LaSc3ZrSe8 [R-3m] / a learned potential, at 300 K with vibrations, on a structure that the potential relaxed and DFT didn't / finite-temperature volume V at 300 K (MLIP, vibrations included): 27.14 Å3/atom